WC predicts that Li substituting for Pb in rock-salt PbSe (space group Fm-3m) (1 in 16) (remark: doubtful: it includes the strain energy of another functional's geometry) has a substitutional energy of -0.39 eV.